{"compound": "Cd2Cu9Ca", "space_group": "P4/mbm", "system": "r2SCAN structure", "method": "r2SCAN + Boltzmann transport with a constant mean free path", "remark": "this method missed its lab check", "single-band carrier concentration at 295 K from the absolute value of the mean R_H [×10²² cm⁻³]": 5.71, "μ_Hall/ℓ (T = 295 K, MFP ℓ in nm) [cm²/(V s)]": 0.983}